rev-vdW-DF2 predicts that CH4 adsorbed on Si-terminated ZrSi2(021) (axes c < a < b) has an adsorption zero-point energy difference, adsorbed minus free state of 0.02 eV, a net Bader charge of the adsorbate of -0.02 e, a change in work function due to adsorption of one adsorbate per 0.92 nm² of -0.05 eV and a highest unscaled harmonic adsorbate frequency ω_max of 3055 1/cm. rev-vdW-DF2 gives Zn(C₂H₅)(acac)* on Ru(0001) (acac: acetylacetonate) an adsorption zero-point energy difference, adsorbed minus free state of -0.11 eV, a net Bader charge of the adsorbate of -0.43 e, a change in work function due to adsorption of one adsorbate per 1.59 nm² of -0.86 eV and a highest unscaled harmonic adsorbate frequency ω_max of 3061 1/cm. rev-vdW-DF2 predicts that adsorbed NO on Co/Si-terminated CoSi(100) has an adsorption zero-point energy difference, adsorbed minus free state of 0.08 eV, a net Bader charge of the adsorbate of -0.29 e, a change in work function due to adsorption of one adsorbate per 1.17 nm² of 0.02 eV and a highest unscaled harmonic adsorbate frequency ω_max of 1806 1/cm. rev-vdW-DF2 gives Al(CH₃)₂Br_ads on molybdenum (321) (remark: some starts fell apart, so it may be short-lived) an adsorption zero-point energy difference, adsorbed minus free state of -0.02 eV, a net Bader charge of the adsorbate of -0.31 e, a change in work function due to adsorption of one adsorbate per 1.11 nm² of -0.23 eV and a highest unscaled harmonic adsorbate frequency ω_max of 3006 1/cm. rev-vdW-DF2 predicts that EtCpH adsorbed on Al-terminated RuAl(100) (EtCpH: 1-ethylcyclopentadiene) has an adsorption zero-point energy difference, adsorbed minus free state of -0.03 eV, a net Bader charge of the adsorbate of -1.58 e, a change in work function due to adsorption of one adsorbate per 1.07 nm² of 0.10 eV and a highest unscaled harmonic adsorbate frequency ω_max of 3081 1/cm. rev-vdW-DF2 gives Al(acac)Cl₂* on Al/Ir-terminated IrAl(110) (acac: acetylacetonate) (remark: some starts fell apart, so it may be short-lived) an adsorption zero-point energy difference, adsorbed minus free state of 0 eV, a net Bader charge of the adsorbate of -1.18 e, a change in work function due to adsorption of one adsorbate per 1.79 nm² of -0.19 eV and a highest unscaled harmonic adsorbate frequency ω_max of 3031 1/cm. rev-vdW-DF2 predicts that CH₃F on Al-terminated gamma-TiAl(110) has an adsorption zero-point energy difference, adsorbed minus free state of 0.03 eV, a net Bader charge of the adsorbate of -0.10 e, a change in work function due to adsorption of one adsorbate per 1.37 nm² of -0.50 eV and a highest unscaled harmonic adsorbate frequency ω_max of 3080 1/cm. rev-vdW-DF2 gives Al(Me-amd)(CH₃)₂* on mixed Al/Ni-terminated NiAl(110) (Me-amd: N,N'-dimethylacetamidinate) an adsorption zero-point energy difference, adsorbed minus free state of 0.07 eV, a net Bader charge of the adsorbate of -0.38 e, a change in work function due to adsorption of one adsorbate per 0.94 nm² of -1.14 eV and a highest unscaled harmonic adsorbate frequency ω_max of 3079 1/cm. rev-vdW-DF2 gives Al(CH₃)I₂ adsorbed on Al-terminated theta-CuAl₂(001) an adsorption zero-point energy difference, adsorbed minus free state of 0.01 eV, a change in work function due to adsorption of one adsorbate per 1.46 nm² of 0.25 eV and a highest unscaled harmonic adsorbate frequency ω_max of 3016 1/cm. rev-vdW-DF2 predicts that atomic fluorine adsorbed on copper (111) has an adsorption zero-point energy difference, adsorbed minus free state of 0.04 eV, a net Bader charge of the adsorbate of -0.69 e, a change in work function due to adsorption of one adsorbate per 0.9 nm² of 0.20 eV and a highest unscaled harmonic adsorbate frequency ω_max of 308 1/cm. rev-vdW-DF2 predicts that WI₃_ads on tungsten (110) (remark: a bond is so stretched that an adsorbate may be little more than its pieces; some starts fell apart, so it may be short-lived) has an adsorption zero-point energy difference, adsorbed minus free state of 0.02 eV, a net Bader charge of the adsorbate of -0.89 e, a change in work function due to adsorption of one adsorbate per 1.14 nm² of -0.08 eV and a highest unscaled harmonic adsorbate frequency ω_max of 219 1/cm. rev-vdW-DF2 gives Zn(C₂H₅)F_ads on iridium (111) (remark: some starts fell apart, so it may be short-lived) an adsorption zero-point energy difference, adsorbed minus free state of -0.02 eV, a net Bader charge of the adsorbate of -0.08 e, a change in work function due to adsorption of one adsorbate per 1.03 nm² of -0.28 eV and a highest unscaled harmonic adsorbate frequency ω_max of 3006 1/cm. rev-vdW-DF2 predicts that AlCpI2 adsorbed on Al/Sc-terminated Al3Sc(111) has an adsorption zero-point energy difference, adsorbed minus free state of -0.04 eV, a net Bader charge of the adsorbate of -1.01 e, a change in work function due to adsorption of one adsorbate per 1.16 nm² of -0.05 eV and a highest unscaled harmonic adsorbate frequency ω_max of 3130 1/cm. rev-vdW-DF2 gives surface-bound HCl on silicon-terminated tetragonal MoSi₂(112) an adsorption zero-point energy difference, adsorbed minus free state of 0.02 eV, a net Bader charge of the adsorbate of -0.08 e, a change in work function due to adsorption of one adsorbate per 1.24 nm² of 0.27 eV and a highest unscaled harmonic adsorbate frequency ω_max of 2506 1/cm. rev-vdW-DF2 gives (CH₃)₃CNH₂ adspecies on the Si termination of TaSi₂(101̄2) an adsorption zero-point energy difference, adsorbed minus free state of 0.07 eV, a net Bader charge of the adsorbate of 0.01 e, a change in work function due to adsorption of one adsorbate per 1.53 nm² of -0.99 eV and a highest unscaled harmonic adsorbate frequency ω_max of 3331 1/cm. rev-vdW-DF2 predicts that CH₃CHNCH₃ adsorbate on IrSi(011) with Si termination, indexed with axes b < a < c has an adsorption zero-point energy difference, adsorbed minus free state of 0.06 eV, a net Bader charge of the adsorbate of -0.10 e, a change in work function due to adsorption of one adsorbate per 1.57 nm² of -0.97 eV and a highest unscaled harmonic adsorbate frequency ω_max of 3041 1/cm. rev-vdW-DF2 predicts that SiHBr₃ on the Si/Ti-terminated C54 TiSi₂(131) surface (a < b < c setting) (remark: some starts fell apart, so it may be short-lived) has an adsorption zero-point energy difference, adsorbed minus free state of -0.02 eV, a net Bader charge of the adsorbate of -0.18 e, a change in work function due to adsorption of one adsorbate per 1.11 nm² of -0.34 eV and a highest unscaled harmonic adsorbate frequency ω_max of 1956 1/cm. rev-vdW-DF2 gives HCl_ads on nickel (111) an adsorption zero-point energy difference, adsorbed minus free state of 0.02 eV, a net Bader charge of the adsorbate of 0.03 e, a change in work function due to adsorption of one adsorbate per 0.85 nm² of -0.40 eV and a highest unscaled harmonic adsorbate frequency ω_max of 2654 1/cm. rev-vdW-DF2 gives MoOCl₄ adspecies on the Si termination of Mo₃Si(110) an adsorption zero-point energy difference, adsorbed minus free state of 0.01 eV, a net Bader charge of the adsorbate of -2.22 e, a change in work function due to adsorption of one adsorbate per 1.35 nm² of 0.89 eV and a highest unscaled harmonic adsorbate frequency ω_max of 570 1/cm. rev-vdW-DF2 gives SiHF₃ adsorbate on Ru/Si-terminated RuSi(110) in the CsCl structure (remark: a pose with a barely broken bond is lower; some starts fell apart, so it may be short-lived) an adsorption zero-point energy difference, adsorbed minus free state of 0.02 eV, a net Bader charge of the adsorbate of -0.05 e, a change in work function due to adsorption of one adsorbate per 0.97 nm² of 0.06 eV and a highest unscaled harmonic adsorbate frequency ω_max of 2289 1/cm. rev-vdW-DF2 gives CpH on the Ni/Si-terminated NiSi(111) surface an adsorption zero-point energy difference, adsorbed minus free state of 0.05 eV, a net Bader charge of the adsorbate of -1.91 e, a change in work function due to adsorption of one adsorbate per 1.16 nm² of -0.44 eV and a highest unscaled harmonic adsorbate frequency ω_max of 3019 1/cm. rev-vdW-DF2 predicts that RhF₆ adsorbed on Si-terminated MnP-type RhSi(011) (axes b < a < c) has an adsorption zero-point energy difference, adsorbed minus free state of -0.02 eV, a net Bader charge of the adsorbate of -2.07 e, a change in work function due to adsorption of one adsorbate per 1.58 nm² of 1.77 eV and a highest unscaled harmonic adsorbate frequency ω_max of 622 1/cm. rev-vdW-DF2 predicts that MoF3 adsorbed on Mo/N-terminated β-Mo2N(001) has an adsorption zero-point energy difference, adsorbed minus free state of 0.06 eV, a net Bader charge of the adsorbate of -0.77 e, a change in work function due to adsorption of one adsorbate per 1.08 nm² of 0.97 eV and a highest unscaled harmonic adsorbate frequency ω_max of 610 1/cm. rev-vdW-DF2 predicts that EtCpH adsorbed on Ni-terminated δ-Ni2Si(100) (axes b < a < c) (EtCpH: 1-ethylcyclopentadiene) has an adsorption zero-point energy difference, adsorbed minus free state of 0.02 eV, a net Bader charge of the adsorbate of -0.19 e, a change in work function due to adsorption of one adsorbate per 1.05 nm² of -0.75 eV and a highest unscaled harmonic adsorbate frequency ω_max of 3091 1/cm.